An As interstitial in Al2As4Ca3 [No. 15] was studied in HSE, where its transition level above valence band (+1/0) equals 0.33 eV, its transition level below conduction band (+1/0) equals 1.40 eV, its transition level above valence band (0/-1) equals 0.43 eV and its transition level below conduction band (0/-1) equals 1.30 eV. F on O's site in BaAl4O7 [Pnma] (site 4c at 0.34 0.25 0.71) was studied in r2SCAN with HSE06 band edges (remark: further charges may be stable), where its transition level above valence band (+1/-1) equals 5.35 eV and its transition level below conduction band (+1/-1) equals 0.68 eV. Within HSE, a Si monovacancy next to a B dopant on a Si site in 4H-carborundum (remark: B_Si–v_Si(+1) can rearrange into a lower defect; B_Si–v_Si(0) can rearrange into a lower defect; B_Si–v_Si can rearrange into a lower defect; at or just beyond a band edge in HSE06) is found to have a transition level above valence band (+1/0) of -0.10 eV and a transition level below conduction band (+1/0) of 3.24 eV. Within DD-RSH-CAM, a Te monovacancy in BeCd3Te4 [No. 215] is found to have a transition level above valence band (+2/0) of 0.89 eV, a transition level below conduction band (+2/0) of 1.56 eV, a transition level above valence band (0/-2) of 2.09 eV and a transition level below conduction band (0/-2) of 0.37 eV. A F dopant on a S site in ordered AgAlSe0.5S1.5 [No. 5] (crystallographic site 4c, frac. coords. [0.25, 0.27, 0.7]) was studied in HSE, where its transition level above valence band (+1/-1) equals 2.22 eV and its transition level below conduction band (+1/-1) equals 0.69 eV. Within r2SCAN with HSE06 band edges, a Mg dopant on a Cu site in As4Ca3Cu2Zn2 [No. 164] is found to have a transition level above valence band (+1/0) of 0.66 eV and a transition level below conduction band (+1/0) of 0.01 eV. Within r2SCAN with HSE06 band edges, O on F's site in Mg3(BO3)F3 [P63/m] (remark: further charges may be stable) is found to have a transition level above valence band (0/-1) of 3.43 eV and a transition level below conduction band (0/-1) of 4.16 eV. Within r2SCAN+rVV10 with HSE06 band edges, a Se monovacancy in orthorhombic dibismuth triselenide [No. 62] (crystallographic site 4c, frac. coords. [0.22, 0.25, 0.3]) (remark: further charges may be stable) is found to have a transition level above valence band (+2/0) of 1.18 eV and a transition level below conduction band (+2/0) of 0.35 eV.